InGaZnO<sub>4</sub> (space group R3m) doped with 1.4×10²¹ cm⁻³ Te on 11.1% of the Ga sites, crystalline, Ga and Zn in distinct layers, ordered neutral dopants, lattice constants fixed at pristine r2SCAN values, dopant site symmetry m, SOC neglected / LAK on r2SCAN geometries (remark: not checked against measurements; another form is close in energy, and other methods may prefer it) / mean energy of the minority-spin Te p level in the conduction band (above the valence band edge) 3.00 eV / bottom of the minority-spin Te p level in the conduction band (above the valence band edge) 2.84 eV / top of the minority-spin Te p level in the conduction band (above the valence band edge) 3.06 eV / filling of the minority-spin Te p level in the conduction band 0.0 % / share on Te of the minority-spin Te p level in the conduction band 45 %